First-principles data

hexagonal La$_3$IrNi$_2$Sn$_3$ (space group P-62m), (10-10) surface, thickness t = 6.4 Å; r2SCAN+rVV10; electronic density of states near the Fermi level (within about 0.2 eV): 0.654 states/eV per atom
hexagonal Hf$_4$C$_2$AsSe (space group P-6m2); HSEsol; electronic density of states near the Fermi level (within about 0.2 eV): 0.269 states/eV per atom
tetragonal LiUN$_2$ (space group I4$_1$/amd), (001) surface, thickness t = 8.3 Å; LDA; electronic density of states near the Fermi level (within about 0.2 eV): 1.274 states/eV per atom; spin polarization P close to the Fermi level: 91.72 %; largest atomic spin magnetic moment: 0.853 μB
hexagonal Mg$_3$Y$_3$CuZn$_2$ (space group P-62m); PBEsol; electronic density of states near the Fermi level (within about 0.2 eV): 0.910 states/eV per atom; Voigt–Reuss–Hill shear modulus: 29.86 GPa; VRH-averaged elastic modulus E: 77.09 GPa; C11: 94.83 GPa; C12: 35.36 GPa; C13: 53.95 GPa
WIr2Ga (space group P4/mmm), (110) surface, 4.0 Å film; PBEsol; electronic density of states near the Fermi level (within about 0.2 eV): 0.932 states/eV per atom
monoclinic La$_2$Cu$_2$O$_5$ (space group C2/m); PBEsol; electronic density of states near the Fermi level (within about 0.2 eV): 0.270 states/eV per atom
orthorhombic Fe$_3$B$_4$ (space group Immm), (010) surface, thickness t = 4.4 Å; r2SCAN; electronic density of states near the Fermi level (within about 0.2 eV): 0.507 states/eV per atom; spin polarization P close to the Fermi level: -61.98 %; largest atomic spin magnetic moment: 2.136 μB
hexagonal Fe$_7$Co (space group P-6m2), (11-20) surface, thickness t = 4.9 Å; r2SCAN (remark: doubtful); electronic density of states near the Fermi level (within about 0.2 eV): 2.081 states/eV per atom